The band of the antisymmetric Ru-O stretch of O bonded to C and three Ru (mixed with the skeletal bend at Ru bonded to O and 9 Ru; 2 modes per cell) at the reacting site before the step OMe* + H* → MeOH (earlier: MeOH dissociates at a bond to H) on adsorbate-free Ru(0001) (1.0 nm² supercell) was studied in PBEsol, where its average bond length for the stretching mode equals 2.136 Å.

The band of the antisymmetric C-H stretch of CH3 bonded to N (the higher in wavenumber of 2 such; 3 modes per cell) at the reacting site after the step O-H* + HfCp(NMe2)3 → O-Hf(C5H5)(NMe2)2* + HNMe2 on (101)-oriented alpha-cristobalite SiO$_{2}$ with 4.9 Q3 Si-OH surface sites per nm² (1.6 nm² supercell) was studied in PBEsol (remark: the product may have lower forms), where its average bond length for the stretching mode equals 1.103 Å.

Within rev-vdW-DF2, the band of the N-C stretch of CH2 bonded to C and N (mixed with the N-C stretch of CH3 bonded to N; skeletal bend at Hf bonded to three N and Si; 3 modes per cell) at the reacting site after the step Si-H* + Hf(NEtMe)4 → Si-Hf(NEtMe)3* + HNEtMe on Si(111), with one H on each top Si atom (1.2 nm² cell) (remark: the product may have lower forms) is found to have an average bond length for the stretching mode of 1.460 Å.

Within rev-vdW-DF2, the band of the Si-H stretch of SiH3 bonded to Ge (one mode per cell) at the reacting site before the step SiH3* → SiH* + H2(g) (at two bonded surface atoms (Ge-SiH3 and Ge-H)) on Ge(110) surface with all other sites capped by H (1.4 nm² supercell) is found to have an average bond length for the stretching mode of 1.491 Å.

Within r2SCAN+rVV10, the band of the C-H stretch of CH3 bonded to N (the 3rd highest in wavenumber of 3 such; 2 modes per cell) at the reacting site after the step SiMe3(NMe2) → SiMe3* + NMe2* on pristine α-Al$_{2}$O$_{3}$(0001) (1.4 nm² supercell) (remark: the product may have lower forms) is found to have an average bond length for the stretching mode of 1.109 Å and a longitudinal interatomic force constant (Cartesian IFC) of the bond of 25.1 eV/Å².

Within PBEsol, the band of the antisymmetric Mo-O stretch of O bonded to Mo (one mode per cell) at the reacting site after the step O-H* + MoO2Cl2 → O-MoO2Cl* + HCl on hydroxylated MgO(111), with 13.1 bridging OH per nm² (0.9 nm² supercell) (remark: the product may have lower forms) is found to have an average bond length for the stretching mode of 1.710 Å.

The band of the O-H stretch of hydrogen-bonded OH bonded to two Hf (the lower in wavenumber of 2 such; one mode per cell) at the reacting site after the step O-H* + HfI4 → O-HfI3* + HI on hydroxylated monoclinic HfO$_{2}$($\bar{1}$11) slab carrying 2.3 bridging and 2.3 terminal OH groups per square nanometer (1.3 nm² supercell) was studied in PBEsol (remark: the product may have lower forms), where its average bond length for the stretching mode equals 1.040 Å.

The band of the Si-N stretch of NH2 bonded to Si (mixed with the motion of the slab's own bonds; one mode per cell) at the reacting site after the step N-H* + Hf(NEtMe)4 → N-Hf(NEtMe)3* + HNEtMe on (0001) face of beta-Si$_{3}$N$_{4}$ carrying 6.0 NH$_{2}$ sites and 6.0 NH sites per nm² (1.5 nm² supercell) was studied in rev-vdW-DF2 (remark: the product may have lower forms), where its average bond length for the stretching mode equals 1.724 Å.

Within PBEsol, the band of the antisymmetric As-H stretch of AsH2 bonded to Si (one mode per cell) at the reacting site after the step AsH3(g) → AsH2* + H* (at the two atoms of one dimer (bare Si and bare Si)) on clean Si0.5Ge0.5(001)-2×1 (2.5 nm² supercell) (remark: the product may have lower forms) is found to have an average bond length for the stretching mode of 1.536 Å.

The band of the symmetric Ti-O stretch of O bonded to three Ti (mixed with the motion of the slab's own bonds; the 3rd highest in wavenumber of 3 such; 2 modes per cell) on TiN(111), with a full layer of O in the places of the next N (0.9 nm² supercell) was studied in r2SCAN+rVV10 (remark: an idealized termination), where its average bond length for the stretching mode equals 1.957 Å and its longitudinal interatomic force constant (Cartesian IFC) of the bond equals 3.6 eV/Å².

Within PBEsol, the band of the N-H stretch of hydrogen-bonded NH bonded to three Al (one mode per cell) at the reacting site after the step N-H* + HfCl4 → N-HfCl3* + HCl on (NH$_{2}$ + H)/AlN(10$\bar{1}$0) at full coverage (one NH$_{2}$ atop each surface Al, one H atop each surface N) (0.9 nm² supercell) (remark: the product may have lower forms) is found to have an average bond length for the stretching mode of 1.057 Å.

Within r2SCAN+rVV10, the band of the C-H stretch of CH bonded to three Si (2 modes per cell) at the reacting site before the step H* + H* → H2(g) (at two neighbouring atoms of a step's edge (C-H and C-H); with very narrow terraces) on hydrogen-terminated 4H-SiC(0001) surface with bilayer-high steps (2.6 nm² supercell) is found to have an average bond length for the stretching mode of 1.101 Å and a longitudinal interatomic force constant (Cartesian IFC) of the bond of 29.2 eV/Å².